DFT results

Formula; Space group; Method; Result
Ge4Hf2Ni4Ti; No. 71; r2SCAN meta-GGA; "4s-projected electron count per Ge site in the occupied bands 1.4; occupied Ge 4s band centre relative to EF -9.77 eV; 4p-projected electron count per Ge site in the occupied bands 3.2; occupied Ge 4p band centre relative to EF -3.98 eV"
AsS2Sn6Te3; No. 12; r²SCAN+rVV10; "5s-projected electron count per Sn site in the occupied bands 1.8; occupied Sn 5s band centre relative to EF -6.19 eV; 5p-projected electron count per Sn site in the occupied bands 1.9; 4s-projected electron count per As site in the occupied bands 1.7; occupied As 4s band centre relative to EF -10.74 eV; 4p-projected electron count per As site in the occupied bands 3.6"